Calculated properties

r²SCAN predicts that the (11-20) surface of Cd3STe2 in P3m1 (6.6 Å film) has an E_surf of 0.3 J m⁻². PBEsol predicts that La₂Ir₂Al₃ in C2/m, no. 12 has a formation energy from the elements of -0.8 eV per atom.